Simulation summary

Hg$_{2}$ZnTe$_{3}$(010) slab in Cc, no. 9, film 20.3 angstroms in thickness by GGA-PBEsol => ionization energy 4.9 eV